Calculated properties

dissociation of adsorbed SiCl$_{3}$OCH(CH$_{3}$)$_{2}$ into adsorbed CH$_{3}$CH(CH$_{3}$)O and SiCl$_{3}$ on Si/Ti-terminated C54-TiSi$_{2}$(131) (axis setting a < b < c)
functional: harmonic transition-state theory on RPBE//rev-vdW-DF2
remark: the path may rise further; a lower path, on which other bonds change too, may exist; only an estimate, as no saddle converged; further bonds break past the saddle
log10 of the reverse rate constant in s⁻¹ at 300 °C, per site at unit coverages: -14.0
log10 of the reactive uptake coefficient per gas-surface collision at T = 300 °C: -17.5

amorphous In-Ga-O with In:Ga = 1:1, O atom (bonded to 3 In and 1 Ga at 1.89 to 2.59 Å), defect-free quenched configuration #5
functional: HSE06 on r²SCAN geometries
remark: such values missed their lab check; a learned potential made the glass
C_Q (e²qQ/h) of ¹⁷O: -3.50 MHz

cubic yttrium oxide in Ia$\bar{3}$, germanium atom occupying an yttrium lattice site (GeY), charge 0, spin 1/2, on the Y site with 6 O at a mean 2.28 Å, about C3 symmetry, nucleus: Y with 6 O at 2.18 to 2.36 Å, 4.22 Å from the atom with the most spin, mean of 3 alike
functional: DD-PBE0 on HSE06 geometries
remark: this charge is never the stable one
atomic spin population (Voronoi partitioning): 0.000 electrons

gaseous TeMe(NEt2), name: (diethylamido)(methyl)tellurium
functional: binary-encounter-Bethe (BEB) theory on G0W0 levels//ωB97X-D3(BJ)
remark: not checked against measurements
Maxwellian-averaged ionization rate coefficient at an electron temperature of 2 eV: 1.3e-15 m³/s
Maxwellian-averaged ionization rate coefficient at an electron temperature of 3 eV: 7.9e-15 m³/s
Maxwellian-averaged ionization rate coefficient at an electron temperature of 5 eV: 4.1e-14 m³/s
Maxwellian-averaged ionization rate coefficient at an electron temperature of 10 eV: 1.9e-13 m³/s

interstitial oxygen near the interface between amorphous Al$_{2}$O$_{3}$ and the underlying amorphous In$_{3}$GaZn$_{2}$O$_{8}$, 2.5 Å into the amorphous In3GaZn2O8 from interface 2, bonded to 1 Ga + 2 In + 1 Zn at charge +1, bonded to 3 In + 1 Zn at charge -2
functional: HSE06 hybrid DFT
remark: one site in one model; the glass itself may hold the carrier; this method missed its lab check; includes rebonding
mass-weighted distortion ΔQ (0/-2): 20.3 amu^½ Å

Si2N2O in Cmc21, C on N's site next to N on O's site, in its lowest form at each charge
functional: HSE06 hybrid DFT
remark: not checked against measurements
defect relaxation volume in charge state +1 at E$_{F}$ = E$_{VBM}$: -3.1 Å3
charge-state +1 relaxation volume, Fermi level pinned to the conduction band edge: 6.2 Å3

NbSi2 in P6222, free-standing 1.2 nm thick (10-10) film, 17 atomic layers, both faces Si-terminated and cut 0.66 Å above the next Si layer
functional: PBEsol on rescaled r²SCAN geometries
remark: this method missed its lab check on elements' work functions
WF: 4.42 eV

single hydrogen atom at an oxygen vacancy site in amorphous In-Al-Zn oxide, cation ratio In:Al:Zn = 3:1:2, site-averaged
functional: r²SCAN + transition-state theory
remark: a learned potential made the glass; not checked against measurements; in r2SCAN it would probably ionise first at some sites
log10(rate/s⁻¹) at T = 100 °C, metal-bound H hopping to another metal by the lowest-barrier path, charge +1: -4.7
log10(rate/s⁻¹) at T = 250 °C, metal-bound H hopping to another metal by the lowest-barrier path, charge +1: 0.5
log10(rate/s⁻¹) at T = 400 °C, metal-bound H hopping to another metal by the lowest-barrier path, charge +1: 3.4

amorphous In-Ga-Zn-O (In:Ga:Zn = 1:2:1), O atom (bonded to 1 In, 1 Ga and 1 Zn; 3.60 Å from the defect) at interstitial H (charge -1; as a hydroxyl; nearest metals In at 2.7 Å, In at 2.9 Å, Ga at 3.1 Å, Ga at 3.2 Å and In at 3.2 Å)
functional: HSE06 on r²SCAN geometries
remark: such values missed their lab check; a learned potential made the glass; metals trap two of the electrons, and in HSE06 such forms are almost never as stable as charge +1; includes a lasting rearrangement of the glass
C_Q (e²qQ/h) of ¹⁷O: 5.60 MHz

the reaction CH2CCHC* → CHCCHC* + H* on Ir(100)
functional: rev-vdW-DF2
remark: not checked against measurements
Δ$_{r}$E for separately adsorbed species: -0.61 eV

hydroxylated α-Al2O3(0001), with 15.3 bridging OH per nm², band of the O-H stretch of hydrogen-bonded OH bonded to two Al (2 modes per cell) at the reacting site after the step O-SiMe3* + TiCl4 → O-TiCl3* + SiMe3Cl (earlier: SiMe3(NMe2) binds at O-H and loses NMe2 as HNMe2), 1.4 nm² cell
functional: r²SCAN+rVV10
remark: such values missed their lab check in r2SCAN+rVV10; the product may have lower forms; rough for a hydrogen-bonded group
Morse-estimated fundamental ν$_{01}$: 3529 cm^-1

gaseous MnCp(CO)(NCMe)⁻, quartet, rearranged, anion of: (acetonitrile)(carbonyl)(cyclopentadienyl)manganese
functional: r²SCAN-D4//ωB97X-D3(BJ)
remark: a ground state's spin is unsure
electronic energy of the doublet relative to the quartet: -0.15 eV

clean Al(110) surface after addition of 17.8 O/nm², recoil ejection of O from the surface, oxygen at the very top of the slab, attached through 2 O–Al bonds, recoiling perpendicularly outward, 0 K, 0.90 nm² cell
functional: r2SCAN meta-GGA
remark: this method missed its lab check on differences between elements' cohesive energies
unrelaxed binding energy of O (cost of removal as a neutral atom, all atoms fixed): 9.03 eV

wurtzite GaN in P63mc, interstitial W, charge +2, spin 1, about Cs symmetry, nucleus: Ga with 4 N at 1.91 to 2.00 Å, 2.86 Å from the atom with the most spin
functional: DD-PBE0 on HSE06 geometries
atomic spin population (Voronoi partitioning): 0.017 electrons

amorphous In-Ga-Zn oxide (In:Ga:Zn = 1:3:6), Zn atom (bonded to 4 O at 1.89 to 2.06 Å), defect-free, quenched sample 6
functional: HSE06 on r²SCAN geometries
remark: such values missed their lab check; a learned potential made the glass
⁶⁷Zn NQCC (C_Q): 30.7 MHz

α-SiO$_{2}$ (cristobalite) (101) with 4.9 surface Si-CH$_{3}$ moieties per nm², etch step (*O)3Si(CH3) + HF(g) + H2O(g) → (*O)2SiF(CH3) + *OH + H2O(g) (HF breaking the Si-O back bond, with H2O as the proton's relay), in-plane cell area of 1.63 nm²
functional: HSE06-D3(BJ)//r²SCAN+rVV10
calculated E$_{gap}$ (thin slab, incl. surface states, before reaction): 7.36 eV
slab valence band maximum (VBM) including surface states, relative to vacuum, before reaction: -8.14 eV
slab conduction band minimum (CBM) including surface states, relative to vacuum, before reaction: -0.78 eV
calculated E$_{g}$ (thin slab with surface states, after the step, any gaseous product desorbed): 7.27 eV
highest occupied energy level of the slab relative to vacuum after the reaction step and removal of any gaseous product: -8.00 eV
vacuum-referenced energy of the slab's lowest unoccupied state after reaction and desorption of any volatile product: -0.73 eV

hafnium carbide in Fm$\bar{3}$m, F bound to the Hf vacancy, F at Hf vacancy, 5 Hf and 1 C neighbours, host C displaced off lattice sites, vacancy formation included, F$_{2}$ gas and elemental Hf references
functional: r2SCAN meta-GGA
remark: not checked against measurements
E$_{sol}$ (no ZPE): 3.69 eV
zero-point-corrected energy of solution ΔE$_{sol}$: 3.71 eV

the reaction Rh(CH2CHCHCH2)(Cp)* → Rh(CH2CHCHCH)(Cp)* + H* on Rh(111) precovered with 5.7 NH per nm², 1.57 nm² cell
functional: rev-vdW-DF2
d(C–H) at the transition state for the bond being cleaved: 1.50 Å
modulus of the imaginary harmonic frequency of the transition structure on a rigid slab: 864 cm^-1
net Bader charge of the adsorbate at the transition state: -0.36 e
ZPE difference between transition state and initial state: -0.16 eV

tantalum diboride in P6/mmm, germanium diffusion by exchange with a vacancy, substituting for Ta, as a complex with a vacant Ta site
functional: optB86b-vdW on r²SCAN geometries
remark: not checked against measurements
binding energy of the solute–vacancy pair (positive values mean binding): 0.06 eV

hydroxylated monoclinic ZrO$_{2}$($\bar{1}$11), with 4.5 bridging OH per nm², reaction O-AlEt2* + H2O → O-AlEt(OH)* + C2H6 (co-reactant's ligand exchange; following O-H* + AlEt3 → O-AlEt2* + C2H6; the grafted Al is bonded to two O of the surface), simulation cell of area 1.33 nm²
functional: transition-state theory on HSE06-D3(BJ)//r²SCAN+rVV10
remark: r2SCAN+rVV10 missed its lab check on barriers; a higher saddle may lie on the way; a lower path may exist; the barrier may be largely the molecule's release from another site
log10 reaction rate (s⁻¹ per free site, from the gas, 1 Torr, 400 °C): -1.1
log10 of the rate constant (s⁻¹) for reaction from the adsorbed state at 100 °C: -10.1
log10 of the rate constant (s⁻¹) for reaction from the adsorbed state at 200 °C: -5.3
log10 of the rate constant (s⁻¹) for reaction from the adsorbed state at 300 °C: -2.2
log10 of the rate constant (s⁻¹) for reaction from the adsorbed state at 400 °C: 0.0

CH$_{2}$CCHNCH$_{2}$* → CH$_{2}$CCHNCH* + H*, Al/Cu-terminated θ-CuAl$_{2}$(101)
functional: harmonic transition-state theory on rev-vdW-DF2
remark: this method missed its lab check on barriers
log10 of the rate constant of the forward reaction in s⁻¹ at 200 °C: 3.4
log10 of the rate constant of the forward reaction in s⁻¹ at 300 °C: 5.1
log10 of the rate constant of the forward reaction in s⁻¹ at 400 °C: 6.3
log10 of the reverse rate constant in s⁻¹ at 300 °C, per site at unit coverages: 8.4
log10 of the reactive uptake coefficient per gas-surface collision at T = 300 °C: 0.0

copper in Fm$\bar{3}$m, randomly distributed substitutional Ge on Cu sites, 12.0 defects per 100 lattice sites, static lattice, directionally averaged
functional: PBEsol + Kubo-Greenwood
residual resistivity ρ$_{0}$: 27.0 μΩ-cm
concentration-normalised residual resistivity of the defects: 2.2 μΩ cm per % of sites

amorphous In-Ga-Zn-O (In:Ga:Zn = 2:2:1), O atom (of a hydroxyl; neighbours Zn at 2.02 Å (which has 4 O), In at 2.12 Å (5 O); H at 0.978 Å; 0.98 Å from the defect) at interstitial H (charge +1; as a hydroxyl; nearest metals Zn at 2.4 Å, In at 2.4 Å, Zn at 2.6 Å, Ga at 2.7 Å and Zn at 2.9 Å), 1 eV smearing, energy calibration from the experimental ZnO peak position
functional: LAK with a full core hole on r²SCAN geometries
remark: such values missed their lab check; a learned potential made the glass
O K-edge absorption threshold (taken at a cross-section of 0.25 Mb): 533.16 eV
O K-edge XAS intensity-weighted average energy (IWAE, 528–548 eV): 539.10 eV
photon energy of the 1st of 2 absorption maxima at the oxygen K edge: 537.2 eV
E$_{peak}$ (O K-edge XAS, 2nd of 2 peaks): 545.2 eV

amorphous In-Ga-O with In:Ga = 1:2, Ga atom (bonded to 4 O; to 5 O without the defect; 3.11 Å from the defect) at interstitial H (charge -1; as a hydroxyl; nearest metals Ga at 2.4 Å, In at 2.6 Å, Ga at 2.7 Å, Ga at 2.8 Å and Ga at 3.1 Å)
functional: r2SCAN meta-GGA
remark: not checked against measurements; a learned potential made the glass; metals trap two of the electrons, and in HSE06 such forms are almost never as stable as charge +1; includes a lasting rearrangement of the glass; without the cell's charged background, about 0.2 eV higher per unit of positive charge; with the core hole its sign may differ
ΔE$_{B}$(Ga 1s, initial state) with respect to the pristine-film Ga average: 0.16 eV
initial-state Ga 1s core-level binding energy shift relative to the same atom in the defect-free structure: 0.03 eV